Calculated properties

* breakup of the free negative ion IrO2H⁻ into Ir(O)H⁻ and O fragments: ωB97M-V//ωB97X-D3(BJ) (remark: not checked against measurements; unsure, as CCSD(T) disagrees) reaction energy for dissociation at 0 K 5.61 eV
* Cu (111), bare, reaction [C6H5S]* + Ru(EtCp)2 → EtCp* + [C6H5S]Ru(EtCp) (Ru(EtCp)2 = bis(ethylcyclopentadienyl)ruthenium) at a full inhibitor layer of benzenethiol (bound by PhSH → C6H5S* + ½ H2; 5.4 per nm²), less one molecule per cell,, 1.48 nm² supercell: r2SCAN+rVV10 (remark: not checked against measurements; the separated products may be too high) reaction energy including product desorption, relative to the separated reactants 2.29 eV
* gaseous AlH2(CH3CH(CH3)O), 10 Pa mixed with 100 Pa of N2: unimolecular rate theory on PBE0-D3(BJ) (remark: the same calculation in ωB97M-V missed its lab check on main-group rates) upper bound on the total one-step unimolecular decomposition rate constant, as log10(k/s⁻¹), at 100 °C -8.0, upper bound on the total one-step unimolecular decomposition rate constant, as log10(k/s⁻¹), at 200 °C -2.8, upper bound on the total one-step unimolecular decomposition rate constant, as log10(k/s⁻¹), at 300 °C 0.7, upper bound on the total one-step unimolecular decomposition rate constant, as log10(k/s⁻¹), at 400 °C 2.9, conservative (lower-bound) decomposition temperature, total one-step unimolecular rate of 0.01 s⁻¹ 220 °C
* the reaction SiHOH* → SiOH* + H* on Ru/Si-terminated CsCl-type RuSi(110): RPBE//rev-vdW-DF2 (remark: not checked against measurements) ΔE of reaction with adsorbates at infinite separation -0.05 eV
* baddeleyite-type HfO2, interstitial nickel (Ni_i), charge -1, spin 1/2, about C1 symmetry, nucleus: Ni with 3 O at 1.94 to 2.14 Å and 5 Hf at 2.56 to 2.71 Å, part of the defect and with the most spin: DD-PBE0 on HSE06 geometries (remark: transition-metal guests' couplings missed their lab check; this charge is never the stable one; the orbital term is left out, and may be large) ⁶¹Ni anisotropic hyperfine interaction constant b (A_∥ = a + 2b) 47.9 MHz
* hcp Re, single-crystalline, (0001) top surface, I ∥ [11-20], specularity parameter p = 0 at all surfaces: PBEsol + a Boltzmann size-effect model (remark: the lattice has imaginary phonons at 295 K in one or more functionals) thin-film resistivity at 295 K and 5 nm thickness 23.0 micro-ohm cm, thin-film resistivity at 295 K and 10 nm thickness 18.4 micro-ohm cm, thin-film resistivity at 295 K and 20 nm thickness 16.1 micro-ohm cm
* amorphous SiO2 structure of typical density obtained via bond-switching moves, one H2O molecule, one amorphous cell, at the diffusion path's bottleneck, nearest atom 2.47 Å from its center in the gas-free matrix, minimum penetrant–matrix distance H–O 1.75 Å: r2SCAN+rVV10 (remark: the glass is a bond-switching model; a lower path may be missing) jump length across the barrier 2.4 Å, largest net host-atom displacement for the hop across the barrier 0.2 Å, energy barrier for that single jump from its higher-energy side at coarser settings 0.06 eV, saddle-point energy of that single hop relative to its lower-energy endpoint (lower-precision settings) 0.23 eV
* H-terminated Si(111) with one H per top-layer Si atom, etch step (*Si)SiH2Cl + H2O(g) → *SiH + SiH2Cl(OH)(g) (H2O breaking the last Si-Si back bond), 1.15 nm² surface cell: ωB97M-V//r2SCAN+rVV10 (remark: r2SCAN+rVV10 missed its lab check on barriers) E_a from the adsorbed state 1.46 eV, energy of the TS referenced to the separated reactants 1.25 eV, reverse activation energy from the adsorbed products 2.18 eV, overall activation energy with desorption included, taken as the largest climb from any state to a later one 1.46 eV
* zirconium oxide ZrO2 (space group Pca21, no. 29), nickel incorporated on the zirconium sublattice (Ni_Zr): r²SCAN μ_Ni in the PAW sphere at defect charge state q = +1 0.02 μB, μ_Ni in the PAW sphere at defect charge state q = -1 0.93 μB, μ_Ni in the PAW sphere at defect charge state q = -2 1.67 μB
* pristine m-WO3(001), ordered monolayer of the carboxylic acid C13H26O2 (R-COOH → RCOO* + H*, R = dodecyl, H* on a surface anion): r2SCAN+rVV10 on rev-vdW-DF2 geometries (remark: not checked against measurements; a small difference, which magnifies errors; at one density or more, protons moved, so the layer isn't quite the equation's product) incremental reaction energy per added molecule (1.84 → 3.69 nm⁻², negative if exothermic) -2.4 eV
* the gas-phase ion-pair formation e⁻ + P2 → P⁺ + P⁻ + e⁻, parent molecule: diphosphorus: CCSD(T)//ωB97X-D3(BJ) (remark: not checked against measurements) thermodynamic threshold (T = 0 K) 14.64 eV
* perovskite-type SrTiO3, (001) film at +0.5% biaxial strain, space group Ima2, pseudocubic axes a ≤ b: LDA (remark: the same calculation in PBEsol on the r2SCAN+rVV10 structure missed its lab check; its symmetry isn't settled) optical dielectric constant ε_opt (E ∥ a) 6.27, ε^∞_bb 6.27, ε_∞ along c 6.33
* amorphous InGaZnO_x (In/Ga/Zn molar ratio 5/1/3), In atom (bonded to 5 O; 2.47 Å from the defect) at an O vacancy holding one H (charge -1; as H on metal; the missing O was bonded to 3 In and 1 Zn; nearest metals In at 1.7 Å, Zn at 2.1 Å, In at 2.5 Å, In at 2.6 Å and In at 3.4 Å): r²SCAN (remark: such values missed their lab check, which had only other elements; a learned potential made the glass; it may ionize in a larger cell; metals trap two of the electrons, and in HSE06 such forms are almost never as stable as charge +1) ¹¹⁵In quadrupolar coupling constant C_Q 190 MHz, electric field gradient asymmetry parameter 0.86
* amorphous InGaZnO_x (In/Ga/Zn molar ratio 1/3/6), Zn atom (bonded to 3 O and 1 H; to 4 O without the defect; 1.93 Å from the defect) at an O vacancy holding one H (charge -1; as H on metal; the missing O was bonded to 2 In, 1 Ga and 1 Zn; nearest metals In at 2.0 Å, Zn at 2.0 Å, Ga at 2.5 Å, In at 2.6 Å and Zn at 3.1 Å): r²SCAN (remark: such values missed their lab check; a learned potential made the glass; the structure isn't a minimum in HSE06; metals trap two of the electrons, and in HSE06 such forms are almost never as stable as charge +1; includes a lasting rearrangement of the glass) ⁶⁷Zn C_Q 42.0 MHz, electric field gradient asymmetry parameter 0.23
* melt-quenched amorphous InGaZnO4 (quench rate 3 K/ps), In atom (neighbours O at 2.01, 2.03, 2.05 and 2.14 Å; nearest metal Zn at 2.86 Å; 2.47 Å from the defect) at an O vacancy (charge +2; the missing O was bonded to 1 In, 1 Ga and 2 Zn; nearest metals Zn at 2.1 Å, Zn at 2.3 Å, In at 2.5 Å, Zn at 3.0 Å and Ga at 3.1 Å): HSE06 on r2SCAN geometries (remark: such values missed their lab check, which had only other elements; a learned potential made the glass; includes a lasting rearrangement of the glass) ¹¹⁵In quadrupolar coupling constant C_Q 279 MHz, electric field gradient asymmetry parameter 0.55
* Sn in place of one Mo atom 2.3 Å below the stepped Mo(321) surface: r2SCAN+rVV10 on rescaled rev-vdW-DF2 geometries (remark: the same calculation in rev-vdW-DF2 missed its lab check on pure metals) substitution energy E_sub (Sn from solid α-Sn, Mo to solid Mo) 0.84 eV, segregation energy E_seg with respect to the same type of site at a depth of 4.0 Å (negative if this site is favoured) 0.23 eV
* RhCl(PF3)2* on CH3-precovered Rh(111), 6.4 CH3 nm⁻², surface cell area 1.57 nm²: r2SCAN+rVV10//rev-vdW-DF2 (remark: the same calculation in rev-vdW-DF2 missed its lab check on clean surfaces; the slab's lower magnetic state isn't used) E_ads (negative if bound) -3.09 eV
* CF4 adsorbed on W(110): RPBE//rev-vdW-DF2 (remark: the same calculation in rev-vdW-DF2 missed its lab check) E_ads (negative if bound) 0.07 eV, formation energy taking HF(g), CH4(g) and H2(g) as reference states 3.04 eV
* gas-phase reaction TiEt4 → TiHEt3 + C2H4: PBE0-D3(BJ) (remark: not checked against measurements) heat of reaction at 298 K (ΔH, negative if exothermic) 147.3 kJ mol⁻¹, reaction entropy ΔS_r (298 K, 1 bar) 147 J/(mol K)
* the reaction P2* → 2 P* on Si-terminated MnP-type RhSi(011) (axes b < a < c): RPBE//rev-vdW-DF2 E_TS − E_IS, with the adsorbed reactant as initial state 0.29 eV
* the sublimation 1/2 Al2(OSiMe3)2H4(s) → AlC3H11OSi(g), molecular crystal, space group C2/c, 2 formula units per primitive cell: PBE0-D4//rev-vdW-DF2 (remark: the same calculation in rev-vdW-DF2 missed its lab check on differences between like compounds) electronic sublimation energy (no vibrational corrections) 184.8 kJ mol⁻¹, molar enthalpy of sublimation at T = 298 K, taken as the electronic sublimation energy minus 2RT 179.8 kJ mol⁻¹
* the reaction Co(CH2CCH2)* → Co* + CH2CCH2* on Co(0001): r2SCAN+rVV10//rev-vdW-DF2 (remark: the same calculation in rev-vdW-DF2 missed its lab check; the program warned about an electronic state) E_TS − E_IS, with the adsorbed reactant as initial state 0.69 eV
* O-site vacancy in the amorphous phase of Ga2O3, 180-atom supercell, sample 8, E_F at the CBM, referenced to ½O2: HSE06 (relaxed in HSE06) (remark: a learned potential made the glass; not checked against measurements) minimum formation energy among the sites for charge +2 4.28 eV, minimum formation energy among the sites for charge 0 2.84 eV
* single Sn atom adsorbed on clean MgO(100), before reaction with the surface: GGA-PBEsol (remark: the same calculation in r2SCAN+rVV10 missed its lab check; the program warned about an electronic state) energy required to remove the adatom from the surface to vacuum as a free atom 1.40 eV